{"formula": "AgCuHgSnTe₄", "sg": "I4̄", "xc": "r2SCAN+SOC", "remark": "The undoped crystal's own electrons and holes change the coefficient by 10 μV/K or more up to 10²⁰ per cm³ at 300 K, up to 10²⁰ at 600 K and up to 10²⁰ at 900 K, and the second set's often at heavier doping and lower temperature too. Those values, of which some even have their sign reversed, hang on the overlap, and on giving electrons and holes the same relaxation time. r2SCAN can close a real gap. HSE06 gives these bands a gap of 0.11 eV", "undoped conductivity over relaxation time (a, 300 K) [×10¹⁸ per Ω m s]": 7.5, "undoped conductivity over relaxation time (a, 600 K) [×10¹⁸ per Ω m s]": 9.7, "undoped conductivity over relaxation time (a, 900 K) [×10¹⁸ per Ω m s]": 13, "undoped conductivity over relaxation time (c, 300 K) [×10¹⁸ per Ω m s]": 6.7, "undoped conductivity over relaxation time (c, 600 K) [×10¹⁸ per Ω m s]": 8.6, "undoped conductivity over relaxation time (c, 900 K) [×10¹⁸ per Ω m s]": 11}
{"formula": "HoNiBi", "sg": "F4̄3m", "case": "at T = 600 K", "xc": "r2SCAN meta-GGA", "frequency below which heat is carried in 100 nm grains (50%) [cm-1]": 73, "frequency below which heat is carried in 100 nm grains (90%) [cm-1]": 120}
{"formula": "SrCa₈As₆", "sg": "R3̄", "xc": "r2SCAN and r2SCAN+rVV10", "static dielectric constant": 14.0}
{"formula": "Ba₂Yb(BO₃)₂Cl", "sg": "P2₁/m", "case": "at T = 300 K", "xc": "r2SCAN meta-GGA", "frequency below which heat is carried in 100 nm grains (50%) [cm-1]": 49, "frequency below which heat is carried in 100 nm grains (90%) [cm-1]": 189}
{"formula": "MAB phase Mn₂AlB₂", "xc": "r2SCAN meta-GGA", "rms displacement at 298 K (Mn, a) [Å]": 0.057, "rms displacement at 298 K (Mn, b) [Å]": 0.060, "rms displacement at 298 K (Mn, c) [Å]": 0.055, "rms displacement at 298 K (Al, a) [Å]": 0.069, "rms displacement at 298 K (Al, b) [Å]": 0.057, "rms displacement at 298 K (Al, c) [Å]": 0.072}
{"formula": "K3OI", "sg": "Pm-3m", "case": "at 300 K", "xc": "r2SCAN+rVV10", "median free path (heat carriers) [nm]": 3.2, "median speed (heat carriers) [km/s]": 1.8, "median lifetime (heat carriers) [ps]": 2.5}
{"formula": "MoTe2", "sg": "P-6m2", "case": "holes", "xc": "HSE06+SOC", "Seebeck coefficient at 900 K (doping 1e+18 per cm³) [μV/K]": 606, "Seebeck coefficient at 900 K (doping 1e+19 per cm³) [μV/K]": 503, "Seebeck coefficient at 900 K (doping 1e+20 per cm³) [μV/K]": 309, "Seebeck coefficient at 900 K (doping 1e+21 per cm³) [μV/K]": 140}
{"formula": "hexagonal Na₃P", "sg": "P6₃/mmc", "xc": "r2SCAN meta-GGA", "mean longitudinal polar phonon [meV]": 30}